α-Al2O3, (Va_Al–C_Al) defect complex, charge +1, spin 3/2, about C1 symmetry, nucleus: Al with 6 O at 1.83 to 1.98 Å, 1.87 Å from the atom with the most spin by DFT-HSE06 (remark: a state with opposed spins is lower; the ground state is unsure; the isotropic part lacks core polarization) -> ²⁷Al Fermi contact coupling A_iso -8.86 MHz, axial part b of the aluminum-27 hyperfine interaction (A∥ = A_iso + 2b) 0.38 MHz
wurtzite AlN (P63mc), interstitial H next to interstitial N, charge -1, spin 1/2, about Cs symmetry, nucleus: Al with 4 N at 1.78 to 1.89 Å, 3.33 Å from the atom with the most spin by DFT-HSE06 (remark: this charge is never the stable one; the isotropic part lacks core polarization) -> ²⁷Al Fermi contact coupling A_iso -4.29 MHz, axial part b of the aluminum-27 hyperfine interaction (A∥ = A_iso + 2b) 1.94 MHz